crystal, system, method, remark, result
W(CH3)5* → W(CH3)4* + CH3* on W(110), -, harmonic transition-state theory on optB88-vdW//rev-vdW-DF2, "the same calculation in rev-vdW-DF2 missed its lab check on barriers; no saddle, as the path falls straight to the products", "log10 of the forward rate constant in s⁻¹ (200 °C) 12.6; log10 of the forward rate constant in s⁻¹ (300 °C) 12.7; log10 of the forward rate constant in s⁻¹ (400 °C) 12.7; log10 of the backward rate constant in s⁻¹ (300 °C, per site at unit coverages) 5.7"
*COOH → *CO2 + *H on TaSi2(10-12) (Si-terminated), -, harmonic transition-state theory on RPBE//rev-vdW-DF2, -, log10 of the forward rate constant in s⁻¹ (200 °C) 6.7; log10 of the forward rate constant in s⁻¹ (300 °C) 7.8; log10 of the forward rate constant in s⁻¹ (400 °C) 8.6
the reaction Mo(C6H6)* → Mo* + C6H6* on Mo(110), -, harmonic transition-state theory on RPBE//rev-vdW-DF2, -, "log10 of the forward rate constant in s⁻¹ (200 °C) 9.5; log10 of the forward rate constant in s⁻¹ (300 °C) 10.1; log10 of the forward rate constant in s⁻¹ (400 °C) 10.6; log10 of the backward rate constant in s⁻¹ (300 °C, per site at unit coverages) 8.8"
the reaction CH3CH2CH3* → CH3CH2CH2* + H* on Ru(10-15), -, harmonic transition-state theory on r²SCAN+rVV10//rev-vdW-DF2, the same calculation in rev-vdW-DF2 missed its lab check on barriers, "log10 of the forward rate constant in s⁻¹ (200 °C) 8.5; log10 of the forward rate constant in s⁻¹ (300 °C) 9.2; log10 of the forward rate constant in s⁻¹ (400 °C) 9.6; log10 of the backward rate constant in s⁻¹ (300 °C, per site at unit coverages) 4.7; log10 of the reaction probability per collision from the gas (300 °C) 0.0"
the reaction CH2NH2* → CHNH2* + H* on Si-terminated TiSi(210) (axes b < c < a), -, harmonic transition-state theory on optB88-vdW//rev-vdW-DF2, the same calculation in rev-vdW-DF2 missed its lab check on barriers, "log10 of the forward rate constant in s⁻¹ (200 °C) 5.6; log10 of the forward rate constant in s⁻¹ (300 °C) 6.9; log10 of the forward rate constant in s⁻¹ (400 °C) 7.9; log10 of the backward rate constant in s⁻¹ (300 °C, per site at unit coverages) 5.0"
decomposition of surface-bound BHCl2 to surface-bound BHCl and chlorine adatom on Ni(111), -, harmonic transition-state theory on optB88-vdW//rev-vdW-DF2, the same calculation in rev-vdW-DF2 missed its lab check on barriers, "log10 of the forward rate constant in s⁻¹ (200 °C) 11.7; log10 of the forward rate constant in s⁻¹ (300 °C) 11.9; log10 of the forward rate constant in s⁻¹ (400 °C) 12.0; log10 of the backward rate constant in s⁻¹ (300 °C, per site at unit coverages) 5.7; log10 of the reaction probability per collision from the gas (300 °C) 0.0"
surface reaction cyclo[CH2CH2CH2CHCHCH](ads) → chd(ads) + H(ads) on Ir(211), "chd: 1,3-cyclohexadiene", harmonic transition-state theory on RPBE//rev-vdW-DF2, -, "log10 of the forward rate constant in s⁻¹ (200 °C) 7.9; log10 of the forward rate constant in s⁻¹ (300 °C) 8.8; log10 of the forward rate constant in s⁻¹ (400 °C) 9.4; log10 of the backward rate constant in s⁻¹ (300 °C, per site at unit coverages) 4.2"
the reaction Ta(NH3)F3* → TaF3* + NH3* on N-terminated ε-TaN(10-11), -, harmonic transition-state theory on rev-vdW-DF2, this method missed its lab check on barriers, "log10 of the forward rate constant in s⁻¹ (200 °C) 9.3; log10 of the forward rate constant in s⁻¹ (300 °C) 10.0; log10 of the forward rate constant in s⁻¹ (400 °C) 10.4; log10 of the backward rate constant in s⁻¹ (300 °C, per site at unit coverages) 3.8"
surface reaction cyclo[C(O)CCHCHCHCCH2CH2](a) → CCHCHCHCCH2CH2CO(a) on the Rh(211) facet, -, harmonic transition-state theory on RPBE//rev-vdW-DF2, -, log10 of the forward rate constant in s⁻¹ (200 °C) 1.6; log10 of the forward rate constant in s⁻¹ (300 °C) 3.6; log10 of the forward rate constant in s⁻¹ (400 °C) 5.0; log10 of the backward rate constant in s⁻¹ (300 °C) -3.7
CH3CH2CH(a) → CH3CH2C(a) + H(a) on the Al-terminated (001) face of θ-CuAl2, -, harmonic transition-state theory on optB88-vdW//rev-vdW-DF2, the same calculation in rev-vdW-DF2 missed its lab check on barriers; the surface itself rearranges, "log10 of the forward rate constant in s⁻¹ (200 °C) 0.7; log10 of the forward rate constant in s⁻¹ (300 °C) 3.0; log10 of the forward rate constant in s⁻¹ (400 °C) 4.6; log10 of the backward rate constant in s⁻¹ (300 °C, per site at unit coverages) 4.5"
Rh(CH2CHCH2)(CO) dissociation into Rh(CO) and CH2CHCH2 on the Si-terminated (011) surface of MnP-type RhSi (lattice axes b < a < c), -, harmonic transition-state theory on r²SCAN+rVV10//rev-vdW-DF2, "the same calculation in rev-vdW-DF2 missed its lab check on barriers; only an estimate, as no saddle converged", "log10 of the forward rate constant in s⁻¹ (200 °C) 6.9; log10 of the forward rate constant in s⁻¹ (300 °C) 7.9; log10 of the forward rate constant in s⁻¹ (400 °C) 8.7; log10 of the backward rate constant in s⁻¹ (300 °C, per site at unit coverages) 11.0"
dissociation of adsorbed CH2 into adsorbed CH and adsorbed H on the Ru/Si-terminated (110) surface of CsCl-type RuSi, -, harmonic transition-state theory on rev-vdW-DF2, this method missed its lab check on barriers, "log10 of the forward rate constant in s⁻¹ (200 °C) 11.1; log10 of the forward rate constant in s⁻¹ (300 °C) 11.5; log10 of the forward rate constant in s⁻¹ (400 °C) 11.7; log10 of the backward rate constant in s⁻¹ (300 °C, per site at unit coverages) 11.0"